Simulation summary

CsRbK4Te2H2 (No. 139) | DFT-PBEsol | formation energy -0.68 eV per atom